formula & symmetry & case & functional & V$_{zz}$(Ca) [10²¹ V/m²] & η$_{Q}$(Ca) & ⁴³Ca quadrupolar coupling constant [MHz] & ν$_{NQR}$ of the highest-frequency ⁴³Ca line [MHz] \\
\hline
tetragonal Ru$_{2}$CaSi$_{2}$ & I4/mmm, no. 139 & element: Ca & r2SCAN+rVV10 & -3.76 & 0.00 & 3.71 & 0.80 \\
CaRuSi & P4/nmm & element: Ca & r2SCAN+rVV10 & -1.51 & 0.00 & 1.49 & 0.32 \\